Relaxed structures from a DFT study of Sc on In's site in InAl3P4 (P-43m)

They can include metastable forms and reference structures, such as a clean host or a free molecule. Learned potentials proposed many of the starting structures, and made any amorphous part.

A periodic cell (Al18In5P24Sc), relaxed in r2SCAN with forces of up to 0.14 eV/Å left:
48
Lattice="-5.5794 -5.5794 5.5794 -5.5794 5.5794 5.5794 -5.5794 0 -11.1589" pbc="T T T"
P -7.029 1.455 -7.037
Al -8.357 -2.779 -5.583
In -5.573 -0.002 -5.587
Al -8.365 2.785 -5.58
P -9.688 -4.105 -4.112
P -7.026 -1.449 -4.125
P -9.701 1.453 -4.123
Al -11.159 -2.777 -2.787
Al -8.365 0.001 -2.792
Al -2.796 0.004 -2.801
Al -11.154 2.786 -2.787
Al -5.58 2.79 -2.793
P -7.03 -4.119 -1.453
P -9.698 -1.45 -1.455
P -4.121 -1.455 -1.462
P -12.611 1.454 -1.455
P -7.034 1.456 -1.457
P -9.695 4.124 -1.46
Al -8.366 -2.787 -0.002
In -11.157 -0.002 -0.002
In -5.577 -0.001 -0.009
Al -8.368 2.789 -0.002
P -9.707 -4.119 1.446
P -7.035 -1.447 1.448
P -12.613 -1.454 1.454
P -9.704 1.455 1.451
P -4.125 1.454 1.45
P -7.037 4.127 1.45
Al -5.578 -2.781 2.778
Al -13.939 0.004 2.792
Al -8.37 0.001 2.785
Al -2.793 0.002 2.793
Al -11.156 2.79 2.786
Al -5.583 2.787 2.782
P -7.049 -4.107 4.106
P -9.706 -1.452 4.117
P -4.122 -1.455 4.121
P -7.034 1.451 4.12
P -4.116 4.112 4.114
Sc -5.581 -5.569 5.58
Al -8.377 -2.78 5.578
In -11.158 -0.002 5.576
In -5.575 0.002 5.575
Al -8.372 2.783 5.574
P -7.034 -1.449 7.029
P -9.706 1.453 7.031
P -7.046 4.11 7.042
Al -8.364 0.002 8.362

A periodic cell (Al18In5P24Sc, charge +2), relaxed in r2SCAN with forces of up to 0.15 eV/Å left:
48
Lattice="-5.5794 -5.5794 5.5794 -5.5794 5.5794 5.5794 -5.5794 0 -11.1589" pbc="T T T"
P -6.397 -0.826 -9.317
Al -8.325 0.186 -8.305
P -7.113 1.512 -6.819
Al -8.129 -2.528 -5.916
In -11.112 0.005 -5.554
In -5.593 -0.015 -5.535
Al -8.399 2.867 -5.455
P -7.124 -1.498 -4.112
P -9.716 1.478 -4.087
P -10.345 -4.762 -3.745
Al -2.798 0.025 -2.873
Al -8.419 0.004 -2.763
Al -5.604 2.799 -2.773
Al -11.313 -2.837 -2.676
Al -10.998 2.835 -2.667
P -15.149 -1.512 -1.558
P -4.162 -1.437 -1.558
P -7.096 -4.115 -1.467
P -9.756 -1.49 -1.489
P -12.576 1.444 -1.531
P -7.036 1.431 -1.455
P -9.627 4.042 -1.218
Al -8.424 -2.792 -0.021
In -11.163 -0.021 0.013
In -5.572 -0.013 -0.03
Al -8.284 2.703 0.116
P -7.057 -1.445 1.375
P -4.088 1.444 1.382
P -9.747 -4.104 1.454
P -12.632 -1.4 1.521
P -9.706 1.407 1.484
P -6.981 4.13 1.485
Al -5.595 -2.739 2.672
Al -11.209 2.732 2.741
Al -5.497 2.782 2.728
Al -8.368 -0.054 2.765
Al -14 -0.116 2.946
P -7.101 -4.012 3.98
P -4.132 -1.393 4.006
P -9.714 -1.446 4.117
P -6.95 1.409 4.055
Al -8.621 2.509 5.2
Al -8.375 -2.76 5.537
In -11.195 -0.004 5.531
P -6.992 -1.49 6.981
P -9.67 1.477 6.99
Al -8.305 -0.018 8.264
Sc -11.182 -0.01 10.759

A periodic cell (Al18In5P24Sc, charge -2, atomic moments summing to 0.4 μB), relaxed in r2SCAN:
48
Lattice="-5.5794 -5.5794 5.5794 -5.5794 5.5794 5.5794 -5.5794 0 -11.1589" pbc="T T T"
P -7.038 1.453 -7.04
Al -8.369 -2.8 -5.583
In -5.576 0.006 -5.592
Al -8.372 2.799 -5.589
P -9.677 -4.112 -4.105
P -7.031 -1.445 -4.131
P -9.701 1.46 -4.128
Al -11.156 -2.797 -2.799
Al -5.582 -2.785 -2.795
Al -13.949 -0.009 -2.786
Al -8.369 0.008 -2.799
Al -2.787 0.009 -2.796
Al -11.157 2.792 -2.794
P -4.119 -1.456 -1.467
P -9.698 -1.449 -1.461
P -12.61 1.447 -1.458
P -7.033 1.462 -1.458
P -9.694 4.123 -1.461
P -7.027 -4.114 -1.448
Al -8.365 -2.778 -0.002
In -11.155 -0.002 -0.003
In -5.573 0.002 -0.008
Sc -0.017 0 0.016
Al -8.368 2.788 -0.002
P -9.709 -4.112 1.444
P -12.613 -1.452 1.456
P -1.486 -1.474 1.482
P -7.029 -1.445 1.452
P -9.704 1.461 1.454
P -4.127 1.455 1.453
P -7.04 4.126 1.451
Al -11.156 -2.784 2.784
Al -5.575 -2.8 2.789
Al -13.945 0.008 2.786
Al -8.362 0.009 2.789
Al -2.791 -0.001 2.783
Al -5.576 2.801 2.792
P -7.054 -4.112 4.094
P -4.121 -1.462 4.121
P -9.7 -1.45 4.117
P -7.035 1.461 4.123
Al -8.362 -2.797 5.573
In -11.156 0.001 5.577
In -5.575 -0.01 5.574
Al -8.37 2.79 5.58
P -7.032 -1.457 7.03
P -9.7 1.445 7.034
P -9.69 -1.454 9.689

A periodic cell (Al18In5P24Sc, charge -1, atomic moments summing to 0.3 μB), relaxed in r2SCAN with forces of up to 0.12 eV/Å left:
48
Lattice="-5.5794 -5.5794 5.5794 -5.5794 5.5794 5.5794 -5.5794 0 -11.1589" pbc="T T T"
P -7.026 1.448 -7.048
Al -8.371 -2.807 -5.592
In -5.568 -0.003 -5.594
Al -8.36 2.779 -5.597
P -9.676 -4.118 -4.112
P -7.03 -1.449 -4.141
P -9.691 1.457 -4.131
Al -11.154 -2.803 -2.811
Al -5.578 -2.777 -2.804
Al -8.359 -0.001 -2.799
Al -2.796 0.006 -2.81
Al -11.155 2.779 -2.799
P -7.02 -4.114 -1.455
P -9.697 -1.452 -1.468
P -4.118 -1.457 -1.469
P -12.607 1.449 -1.463
P -7.027 1.461 -1.468
P -9.69 4.121 -1.47
Al -8.36 -2.77 -0.01
In -11.149 -0.003 -0.01
In -5.574 -0.001 -0.015
Al -8.362 2.796 -0.009
P -9.701 -4.113 1.434
P -12.607 -1.455 1.447
P -7.022 -1.45 1.446
P -9.699 1.458 1.446
P -4.119 1.452 1.442
P -7.032 4.127 1.447
Al -11.149 -2.778 2.78
Al -5.568 -2.806 2.791
Al -13.927 0.006 2.79
Al -8.361 -0.001 2.775
Al -2.784 0.009 2.777
Al -5.57 2.783 2.78
P -7.05 -4.116 4.093
P -9.693 -1.451 4.112
P -4.118 -1.458 4.117
P -7.032 1.456 4.114
Sc -5.579 -5.579 5.575
Al -8.355 -2.801 5.569
In -11.149 -0.005 5.567
In -5.569 0.005 5.567
Al -8.367 2.778 5.574
P -7.024 -1.456 7.018
P -9.698 1.445 7.029
P -7.053 4.106 7.044
Al -8.363 0.006 8.363
P -9.678 -1.466 9.677

A periodic cell (Al36In11P48Sc), relaxed in r2SCAN with forces of up to 0.11 eV/Å left:
96
Lattice="5.5794 11.1589 5.5794 5.5794 5.5794 -11.1589 -5.5794 11.1589 -5.5794" pbc="T T T"
Al -0.002 13.947 -13.946
Al 2.787 16.739 -13.949
P 1.454 15.283 -12.612
P 4.114 23.78 -12.622
Al 2.791 8.368 -11.158
In -0.001 11.168 -11.159
Al 2.789 13.948 -11.158
In -0.001 16.746 -11.161
Al 2.789 19.528 -11.159
P 4.126 9.705 -9.705
P 1.46 12.616 -9.699
P -1.453 15.282 -9.709
P 4.127 15.283 -9.706
P 1.46 18.196 -9.699
P 4.127 20.863 -9.707
Al 5.581 8.37 -8.369
Al 2.788 11.154 -8.369
Al 0.001 13.948 -8.371
Al 5.58 13.948 -8.37
Al 2.79 16.733 -8.368
Al 5.582 19.529 -8.369
Al 2.79 22.314 -8.369
P 4.115 7.04 -7.042
P 1.452 9.702 -7.033
P 7.026 9.706 -7.028
P -1.463 12.621 -7.042
P 4.116 12.62 -7.041
P 1.454 15.28 -7.033
P 7.033 15.283 -7.034
P 4.117 18.2 -7.041
P 1.453 20.863 -7.032
P 7.032 20.862 -7.027
P 4.119 23.775 -7.037
In -0.002 5.588 -5.579
Al -2.789 8.37 -5.581
Al 2.787 8.368 -5.578
Sc -5.578 11.154 -5.578
In -0.002 11.166 -5.581
In 5.574 11.167 -5.577
Al 2.789 13.949 -5.577
Al -2.792 13.951 -5.578
Al 8.367 13.95 -5.574
In 0.002 16.747 -5.585
In 5.579 16.745 -5.582
Al 2.789 19.53 -5.577
P 1.458 7.037 -4.119
P -1.454 9.706 -4.125
P 4.125 9.701 -4.127
P -4.125 12.617 -4.125
P 1.459 12.616 -4.119
P 7.035 12.614 -4.12
P -1.449 15.285 -4.133
P 4.126 15.285 -4.127
P 9.705 15.285 -4.122
P 1.459 18.193 -4.123
P 7.035 18.199 -4.119
P 4.128 20.869 -4.13
Al 0 2.788 -2.787
Al 2.791 5.575 -2.792
Al 0 8.37 -2.791
Al 5.581 8.37 -2.79
Al 2.79 11.153 -2.79
Al -0.001 13.95 -2.789
Al 5.581 13.952 -2.79
Al -2.789 16.727 -2.789
Al 2.79 16.735 -2.788
Al 8.364 16.734 -2.789
Al 0.003 19.528 -2.791
Al 5.575 19.53 -2.789
Al 2.79 22.314 -2.793
P 1.454 4.127 -1.455
P -1.465 7.039 -1.465
P 4.117 7.04 -1.463
P 1.453 9.703 -1.453
P -1.46 12.616 -1.46
P 4.117 12.621 -1.462
P 1.454 15.283 -1.452
P 7.028 15.289 -1.45
P 4.12 18.196 -1.458
P 1.456 20.864 -1.454
In -0.002 5.587 -0.002
Al 2.789 8.369 0.001
In -0.001 11.164 -0.001
In 5.577 11.166 -0.001
Al 2.789 13.948 0.004
Al 8.368 13.95 -0.003
In -0.001 16.748 -0.001
P 1.462 7.034 1.462
P 4.125 9.704 1.454
P 1.458 12.612 1.459
P 7.039 12.618 1.457
P 4.132 15.282 1.454
P 1.463 18.197 1.463
Al 2.791 11.159 2.793
Al 2.788 16.728 2.79
P 4.126 12.614 4.127

A periodic cell (Al18In5P24Sc), relaxed in HSE06:
48
Lattice="-5.5794 -5.5794 5.5794 -5.5794 5.5794 5.5794 -5.5794 0 -11.1589" pbc="T T T"
P -7.034 1.452 -7.04
Al -8.364 -2.785 -5.582
In -5.572 0.002 -5.59
Al -8.368 2.79 -5.586
P -9.702 -4.119 -4.126
P -7.028 -1.449 -4.132
P -9.701 1.455 -4.129
Al -11.158 -2.786 -2.79
Al -5.58 -2.787 -2.793
Al -8.368 0.001 -2.795
Al -2.788 0.008 -2.793
Al -11.158 2.787 -2.793
P -7.033 -4.122 -1.455
P -4.116 -1.459 -1.463
P -9.703 -1.45 -1.456
P -12.61 1.453 -1.453
P -7.032 1.456 -1.462
P -9.698 4.122 -1.461
Al -8.368 -2.786 -0.003
In -11.156 0 0.004
In -5.573 -0.001 -0.012
Al -8.367 2.788 -0.003
P -9.703 -4.122 1.448
P -7.03 -1.449 1.447
P -4.125 1.455 1.447
P -12.617 -1.455 1.455
P -9.7 1.457 1.458
P -7.039 4.123 1.455
Al -11.157 -2.788 2.785
Al -5.578 -2.783 2.786
Al -13.947 0.007 2.788
Al -8.366 -0.001 2.788
Al -2.791 -0.002 2.784
Al -5.578 2.79 2.785
P -7.032 -4.12 4.122
P -9.707 -1.451 4.123
P -4.123 -1.449 4.124
P -7.036 1.458 4.12
P -4.129 4.127 4.126
Sc -5.579 -5.57 5.58
Al -8.37 -2.784 5.575
In -11.162 -0.001 5.58
In -5.58 0.003 5.575
Al -8.368 2.788 5.582
P -7.033 -1.45 7.032
P -9.707 1.451 7.035
P -7.029 4.123 7.029
Al -8.367 0 8.368

A periodic cell (Al18In5P24Sc, charge -1, net moment 1 μB), relaxed in HSE06:
48
Lattice="-5.5794 -5.5794 5.5794 -5.5794 5.5794 5.5794 -5.5794 0 -11.1589" pbc="T T T"
P -7.026 1.448 -7.047
Al -8.387 -2.815 -5.596
In -5.569 -0.002 -5.594
Al -8.37 2.778 -5.6
P -7.035 -1.456 -4.15
P -9.681 -4.133 -4.117
P -9.692 1.452 -4.128
Al -11.158 -2.813 -2.824
Al -5.579 -2.771 -2.802
Al -13.953 0.013 -2.783
Al -8.357 -0.005 -2.798
Al -2.793 0.007 -2.811
Al -11.162 2.779 -2.806
P -7.025 -4.11 -1.457
P -9.708 -1.456 -1.474
P -4.109 -1.462 -1.466
P -12.601 1.448 -1.455
P -7.024 1.466 -1.473
P -9.697 4.119 -1.473
Al -8.36 -2.761 -0.01
In -11.143 -0.002 -0.002
In -5.573 -0.002 -0.021
Al -8.362 2.799 -0.013
P -9.699 -4.111 1.432
P -12.612 -1.459 1.442
P -4.123 1.453 1.437
P -7.01 -1.454 1.451
P -9.694 1.466 1.452
P -7.03 4.119 1.451
Al -11.145 -2.771 2.777
Al -5.566 -2.815 2.806
Al -13.93 0.006 2.789
Al -8.364 -0.008 2.776
Al -2.774 0.014 2.763
Al -5.564 2.783 2.788
P -7.044 -4.133 4.099
P -9.69 -1.456 4.128
P -4.115 -1.445 4.112
P -7.039 1.455 4.108
Sc -5.575 -5.57 5.573
Al -8.338 -2.809 5.573
In -11.157 -0.003 5.568
In -5.573 0.007 5.565
Al -8.358 2.778 5.582
P -7.028 -1.442 7.025
P -9.703 1.445 7.027
P -7.034 4.122 7.028
P -9.69 -1.454 9.692

A periodic cell (Al18In5P24Sc, charge +2), relaxed in HSE06:
48
Lattice="-5.5794 -5.5794 5.5794 -5.5794 5.5794 5.5794 -5.5794 0 -11.1589" pbc="T T T"
P -6.388 -0.817 -9.317
Al -8.32 0.184 -8.305
P -7.119 1.52 -6.819
Al -8.122 -2.519 -5.926
In -11.113 0.003 -5.554
In -5.597 -0.018 -5.548
Al -8.404 2.872 -5.448
P -7.119 -1.497 -4.109
P -9.727 1.482 -4.085
P -10.346 -4.76 -3.751
Al -2.788 0.032 -2.869
Al -8.422 0.006 -2.769
Al -5.6 2.799 -2.779
Al -11.312 -2.84 -2.678
Al -11.005 2.84 -2.664
P -4.162 -1.43 -1.561
P -7.102 -4.115 -1.473
P -15.16 -1.503 -1.544
P -9.752 -1.494 -1.493
P -12.578 1.434 -1.533
P -7.036 1.434 -1.465
P -9.622 4.037 -1.219
Al -8.424 -2.796 -0.017
In -11.157 -0.023 0.01
In -5.572 -0.007 -0.034
Al -8.283 2.696 0.118
P -9.751 -4.116 1.449
P -7.053 -1.442 1.374
P -4.088 1.44 1.384
P -12.628 -1.395 1.52
P -9.704 1.4 1.488
P -6.982 4.13 1.484
Al -5.602 -2.746 2.675
Al -11.206 2.729 2.742
Al -5.493 2.788 2.726
Al -8.367 -0.058 2.772
Al -14.006 -0.116 2.94
P -7.085 -4.026 4.004
P -4.141 -1.391 4.002
P -9.723 -1.443 4.125
P -6.941 1.409 4.05
Al -8.625 2.502 5.192
Al -8.376 -2.761 5.54
In -11.199 0.007 5.536
P -6.99 -1.491 6.982
P -9.672 1.479 6.993
Al -8.313 -0.023 8.262
Sc -11.172 -0.008 10.773

A periodic cell (Al18In5P24Sc, charge -2, net moment 2 μB), relaxed in HSE06:
48
Lattice="-5.5794 -5.5794 5.5794 -5.5794 5.5794 5.5794 -5.5794 0 -11.1589" pbc="T T T"
P -7.041 1.456 -7.041
Al -8.383 -2.806 -5.584
In -5.577 0.01 -5.593
Al -8.378 2.804 -5.59
P -9.692 -4.124 -4.115
P -7.035 -1.449 -4.139
P -9.703 1.459 -4.132
Al -11.159 -2.802 -2.807
Al -5.587 -2.784 -2.794
Al -13.955 -0.004 -2.774
Al -8.374 0.005 -2.803
Al -2.78 0.008 -2.786
Al -11.156 2.799 -2.801
P -7.035 -4.117 -1.451
P -9.706 -1.451 -1.461
P -4.121 -1.458 -1.465
P -12.606 1.455 -1.457
P -7.034 1.461 -1.465
P -9.695 4.123 -1.459
Al -8.364 -2.774 0
In -11.157 0 -0.001
In -5.571 0.006 -0.009
Sc -0.01 -0.003 0.009
Al -8.368 2.785 -0.002
P -9.702 -4.117 1.445
P -7.04 4.126 1.45
P -12.613 -1.456 1.457
P -1.469 -1.461 1.467
P -7.019 -1.448 1.454
P -9.704 1.46 1.459
P -4.128 1.461 1.455
Al -11.151 -2.785 2.784
Al -5.572 -2.807 2.8
Al -13.954 0.008 2.778
Al -8.358 0.005 2.792
Al -2.783 0 2.772
Al -5.579 2.805 2.799
P -7.041 -4.125 4.107
P -9.699 -1.45 4.126
P -4.117 -1.453 4.117
P -7.034 1.459 4.126
Al -8.353 -2.803 5.573
In -11.157 0.006 5.578
In -5.578 -0.017 5.576
Al -8.362 2.797 5.582
P -7.04 -1.453 7.037
P -9.697 1.449 7.033
P -9.699 -1.448 9.695

A periodic cell (Al18In5P24Sc), relaxed in DD-RSH-CAM with forces of up to 0.13 eV/Å left:
48
Lattice="-5.5794 -5.5794 5.5794 -5.5794 5.5794 5.5794 -5.5794 0 -11.1589" pbc="T T T"
P -7.036 1.454 -7.042
Al -8.365 -2.786 -5.582
In -5.572 0.002 -5.591
Al -8.369 2.791 -5.587
P -9.705 -4.121 -4.129
P -7.03 -1.451 -4.13
P -9.7 1.458 -4.127
Al -11.158 -2.787 -2.791
Al -5.58 -2.787 -2.793
Al -8.368 0.001 -2.795
Al -2.787 0.008 -2.792
Al -11.159 2.787 -2.793
P -7.035 -4.12 -1.456
P -9.701 -1.453 -1.459
P -4.113 -1.461 -1.465
P -12.612 1.455 -1.455
P -7.035 1.458 -1.464
P -9.696 4.119 -1.464
Al -8.368 -2.786 -0.003
In -11.156 -0.001 0.003
In -5.573 -0.001 -0.012
Al -8.367 2.789 -0.003
P -7.032 -1.451 1.449
P -4.123 1.458 1.45
P -9.701 -4.121 1.451
P -12.62 -1.456 1.457
P -9.698 1.459 1.459
P -7.041 4.122 1.458
Al -11.158 -2.788 2.785
Al -5.578 -2.784 2.786
Al -13.948 0.008 2.787
Al -8.366 0 2.788
Al -2.79 -0.002 2.783
Al -5.577 2.791 2.786
P -7.029 -4.122 4.125
P -9.704 -1.454 4.121
P -4.12 -1.452 4.121
P -7.038 1.461 4.119
P -4.131 4.129 4.129
Sc -5.579 -5.57 5.58
Al -8.369 -2.785 5.575
In -11.162 -0.001 5.58
In -5.58 0.002 5.575
Al -8.367 2.788 5.583
P -7.035 -1.452 7.034
P -9.705 1.453 7.037
P -7.027 4.126 7.027
Al -8.368 0 8.369

A periodic cell (Al18In5P24Sc, charge -1, net moment 1 μB), relaxed in DD-RSH-CAM with forces of up to 0.13 eV/Å left:
48
Lattice="-5.5794 -5.5794 5.5794 -5.5794 5.5794 5.5794 -5.5794 0 -11.1589" pbc="T T T"
P -7.027 1.45 -7.048
Al -8.386 -2.815 -5.596
In -5.567 -0.003 -5.591
Al -8.371 2.778 -5.6
P -9.685 -4.137 -4.121
P -7.038 -1.458 -4.148
P -9.69 1.453 -4.126
Al -11.158 -2.814 -2.824
Al -5.578 -2.769 -2.802
Al -8.356 -0.005 -2.797
Al -2.794 0.005 -2.811
Al -11.162 2.778 -2.807
P -7.027 -4.106 -1.46
P -9.706 -1.459 -1.478
P -4.104 -1.464 -1.467
P -12.604 1.449 -1.457
P -7.026 1.47 -1.474
P -9.697 4.117 -1.477
Al -8.36 -2.76 -0.01
In -11.141 -0.004 -0.002
In -5.574 -0.004 -0.022
Al -8.362 2.802 -0.013
P -9.697 -4.107 1.435
P -12.616 -1.46 1.442
P -4.121 1.454 1.439
P -7.012 -1.456 1.455
P -9.692 1.47 1.453
P -7.03 4.118 1.454
Al -11.146 -2.769 2.777
Al -5.566 -2.816 2.805
Al -13.93 0.004 2.79
Al -8.366 -0.008 2.775
Al -2.774 0.014 2.764
Al -5.565 2.782 2.789
P -7.04 -4.138 4.103
P -9.686 -1.46 4.125
P -4.113 -1.448 4.109
P -7.041 1.457 4.106
Sc -5.575 -5.568 5.574
Al -8.338 -2.81 5.574
In -11.158 -0.005 5.565
In -5.573 0.01 5.565
Al -8.357 2.777 5.583
P -7.029 -1.444 7.027
P -9.702 1.446 7.028
P -7.028 4.127 7.023
Al -8.374 0.013 8.375
P -9.696 -1.449 9.696

A periodic cell (Al18In5P24Sc, charge +2), relaxed in DD-RSH-CAM with forces of up to 0.13 eV/Å left:
48
Lattice="-5.5794 -5.5794 5.5794 -5.5794 5.5794 5.5794 -5.5794 0 -11.1589" pbc="T T T"
P -6.391 -0.82 -9.319
Al -8.319 0.184 -8.305
P -7.123 1.523 -6.82
Al -8.128 -2.525 -5.926
In -11.112 0.003 -5.553
In -5.6 -0.02 -5.549
Al -8.405 2.875 -5.446
P -7.126 -1.503 -4.108
P -9.725 1.486 -4.082
P -10.343 -4.757 -3.752
Al -2.787 0.032 -2.869
Al -8.423 0.006 -2.77
Al -5.6 2.799 -2.778
Al -11.313 -2.842 -2.678
Al -11.005 2.841 -2.664
P -4.16 -1.431 -1.565
P -7.105 -4.112 -1.476
P -15.161 -1.5 -1.542
P -9.749 -1.498 -1.497
P -12.58 1.435 -1.537
P -7.038 1.435 -1.467
P -9.619 4.034 -1.221
Al -8.424 -2.796 -0.018
In -11.157 -0.023 0.008
In -5.572 -0.008 -0.034
Al -8.282 2.696 0.119
P -9.75 -4.116 1.45
P -7.056 -1.444 1.376
P -4.086 1.442 1.386
P -12.629 -1.395 1.524
P -9.702 1.401 1.49
P -6.983 4.128 1.487
Al -5.602 -2.747 2.675
Al -11.206 2.729 2.741
Al -5.492 2.789 2.727
Al -8.367 -0.059 2.774
Al -14.008 -0.115 2.94
P -7.082 -4.028 4.006
P -4.14 -1.393 3.998
P -6.941 1.409 4.049
P -9.721 -1.447 4.124
Al -8.62 2.507 5.193
Al -8.374 -2.762 5.54
In -11.198 0.009 5.537
P -6.991 -1.494 6.984
P -9.666 1.485 6.994
Al -8.315 -0.024 8.261
Sc -11.171 -0.007 10.775

A periodic cell (Al18In5P24Sc, charge -2, net moment 2 μB), relaxed in DD-RSH-CAM with forces of up to 0.10 eV/Å left:
48
Lattice="-5.5794 -5.5794 5.5794 -5.5794 5.5794 5.5794 -5.5794 0 -11.1589" pbc="T T T"
P -7.043 1.458 -7.043
Al -8.382 -2.805 -5.584
In -5.576 0.009 -5.591
Al -8.378 2.804 -5.59
P -9.697 -4.128 -4.12
P -7.037 -1.452 -4.136
P -9.702 1.462 -4.13
Al -11.16 -2.802 -2.807
Al -5.586 -2.784 -2.794
Al -13.955 -0.003 -2.775
Al -8.373 0.005 -2.803
Al -2.78 0.008 -2.786
Al -11.157 2.798 -2.801
P -7.038 -4.115 -1.454
P -9.703 -1.454 -1.464
P -4.118 -1.46 -1.466
P -12.609 1.457 -1.459
P -7.035 1.463 -1.466
P -9.693 4.122 -1.461
Al -8.364 -2.775 0
In -11.156 0 -0.002
In -5.572 0.005 -0.009
Sc -0.009 -0.002 0.009
Al -8.368 2.786 -0.002
P -9.699 -4.115 1.448
P -12.616 -1.457 1.458
P -7.022 -1.45 1.457
P -1.463 -1.456 1.462
P -9.702 1.462 1.46
P -4.125 1.463 1.457
P -7.042 4.125 1.452
Al -11.152 -2.785 2.784
Al -5.572 -2.806 2.8
Al -13.954 0.008 2.778
Al -8.358 0.006 2.792
Al -2.783 0 2.772
Al -5.579 2.805 2.798
P -7.036 -4.129 4.112
P -9.696 -1.454 4.123
P -4.115 -1.456 4.114
P -7.035 1.462 4.125
Al -8.353 -2.803 5.574
In -11.157 0.005 5.577
In -5.578 -0.016 5.575
Al -8.361 2.797 5.583
P -7.042 -1.455 7.039
P -9.695 1.451 7.036
P -9.703 -1.444 9.7
